Calculated properties

The (111) surface of cubic Ga2Ti6O (Fm-3m, #225) (terminated by O over Ti3Ga, from the bulk band edges) was studied in HSE06, where its ionization potential equals 4.7 eV.
The (100) surface of Tutton salt Tl2Cu(SeO4)2·6H2O (terminated by 2 O over Tl, from the bulk band edges) was studied in r²SCAN, where its ionization potential equals 6.1 eV.
Within r²SCAN, the (100) surface of orthorhombic Li3SbS3 (Pna21, #33) (terminated by S over Li, from the bulk band edges) is found to have an ionization potential of 5.8 eV.
The (001) surface of monoclinic Ti4La2O11 (C2/c, #15) (terminated by 2 O over LaTiO, from the bulk band edges) was studied in HSE06, where its ionization potential equals 7.2 eV.
The (110) surface of cubic ZnCd7Te8 (F-43m, #216) (terminated by Te over Cd4Te2, from the bulk band edges) was studied in r²SCAN+rVV10, where its ionization potential equals 5.5 eV.
Within HSE06, the (100) surface of orthorhombic CaCsI3 (Pnma, #62) (terminated by 2 I over Cs, from the bulk band edges) is found to have an ionization potential of 7.4 eV.
The (110) surface of Ga8SbAs7 (F-43m) (ending in Ga4SbAs3 over Ga4As4, from the bulk band edges) was studied in r²SCAN, where its ionization potential equals 5.0 eV.
Within HSE06, the (201) surface of tetragonal Ca2GeB2O7 (P-421m, #113) (terminated by O over O, O and B, from the bulk band edges) is found to have an ionization potential of 7.0 eV.
Within r²SCAN, the (103) surface of tetragonal AlGaCu2Se4 (I-42m, #121) (terminated by a half-occupied layer of Cu over Se and Al, from the bulk band edges) is found to have an ionization potential of 5.0 eV.
Within r²SCAN, the (0001) surface of trigonal TaBiSrO6 (P-31c, #163) (terminated by a half-occupied layer of Sr over 3 O, from the bulk band edges) is found to have an ionization potential of 5.7 eV.
Within r²SCAN+rVV10, the (010) surface of monoclinic CuB2F8 (C2/m, #12) (terminated by 2 F over CuB2F4, from the bulk band edges) is found to have an ionization potential of 8.6 eV.
Within r²SCAN+rVV10, the (100) surface of triclinic C2H6K3O8P (P-1, #2) (terminated by a half-occupied layer of O over H, from the bulk band edges) is found to have an ionization potential of 5.8 eV.
The (0001) surface of 1:2 ordered perovskite Nb2MgBa3O9 (terminated by a half-occupied layer of Mg over BaO3, from the bulk band edges) was studied in HSE06, where its ionization potential equals 4.8 eV.
Within HSE06, the (110) surface of tetragonal Ga2MgGeN4 (I-42m, #121) (terminated by N over 2 Ga, from the bulk band edges) is found to have an ionization potential of 6.9 eV.
Within r²SCAN+rVV10, the (10-1) surface of monoclinic TmO2H2Cl (P21/m, #11) (terminated by O over H, from the bulk band edges) (remark: 4f levels left out) is found to have an ionization potential of 6.7 eV.
Within HSE06, the (011) surface of orthorhombic SrS3 (Aea2, #41) (terminated by Sr over 2 S, from the bulk band edges) is found to have an ionization potential of 4.7 eV.